Computed values

Compound & Method & Valence offset (film less substrate) [eV] & Conduction offset (film less substrate) [eV] \\
\hline
Sr$_2$Ta$_2$O$_7$ (010)/CaSe (100) interface & r²SCAN+rVV10 with HSE06 band edges & -2.74 & -1.23 \\